First-principles data

HSE gives Zn$_{8}$BeTe$_{9}$ (space group No. 160) (dopants far apart) a computed largest spacing between adjacent energy levels near the Fermi level of 2.397 eV, a computed energy of the lowest unoccupied state relative to the highest occupied state of 2.397 eV and an energy of the pair relative to the two isolated defects of -0.060 eV. HSE12s gives Mg substituting for Hf in tetragonal SrHfO3 (space group I4/mcm) (1 in 8) a computed largest spacing between adjacent energy levels near the Fermi level of 5.196 eV, a computed energy of the lowest unoccupied state relative to the highest occupied state of 0.000 eV, a net spin magnetisation per cell of 2 μB and a highest spin magnetic moment among all atomic sites of 0.424 μB. In the lab, undoped SrHfO3 (cubic perovskite, Pm-3m) shows a band gap of 6.1 eV. GGA-PBEsol predicts that an AlZn$_{3}$Ca(100) slab (space group No. 107) (10.4 Å thin film) has a surface energy γ of 1.1 J/m^2. HSE gives an IrCs$_{2}$Cl$_{4}$Br$_{2}$(101) slab (space group No. 139) (11.9 Å thin film) a computed energy gap of 1.3 eV. MACE-MPA-0 (machine-learned potential) gives Ga$_{2}$Co (space group No. 70) a formation enthalpy of -0.3 eV atom⁻¹. MGGAC predicts that AuCoIr$_{2}$La$_{6}$ (space group No. 146) has a N(E) within ~0.4 eV of E$_{F}$ of 0.808 states/eV per atom. mBEEF gives ZrPdHg2 (space group P4/mmm) (remark: doubtful: the cell and its end members may not have kept one structure) a ΔH$_{mix}$ relative to ZrHg (P4/mmm) and PdHg (P4/mmm) of 32.46 meV per atom. HISS gives LaYO3 (space group C2/m) a Debye temperature derived from elastic moduli of 386.9 K. GGA-PBEsol gives the (110) surface of Co5CuGa4 (space group P4/mmm) (4.0 Å film) a N(E) within ~0.2 eV of E$_{F}$ of 1.294 states/eV per atom, a spin polarization ratio near the Fermi energy of -63.22 % and a highest spin magnetic moment among all atomic sites of 1.438 μB. HSE predicts that Cu2Hg4Al2Te3Se5 (space group Pm) has a computed energy gap of 0.7 eV. PBEsol+DMFT gives Ni$_{2}$CoPt$_{12}$ (space group No. 87) a max. long-lived d moment (PM state) of 1.680 μB, a maximum equal-time d-shell moment of 1.933 μB and a quasi-particle mass in units of the bare band mass of 1.853. GGA-PBEsol predicts that a Pt$_{2}$Co(001) slab (space group No. 141) (22.9 Å thin film) has a net magnetic moment μ of 0.9 μB/atom. SOGGA11 predicts that Ba2Zn3GaSn4 (space group P-4m2) has a N(E) within ~0.4 eV of E$_{F}$ of 0.309 states/eV per atom. GGA-PBEsol predicts that the (101) surface of La4PdZn (space group P4/mcc) (4.7 Å film) has a surface energy γ of 0.9 J/m^2. PET-OMat-S (machine-learned potential) predicts that Zn$_{3}$Ni$_{6}$V$_{2}$Ta (space group No. 65) has a compression modulus of 175 GPa. r²SCAN predicts that InPd$_{6}$Sb (space group No. 187) has a N(E) within ~0.4 eV of E$_{F}$ of 0.396 states/eV per atom.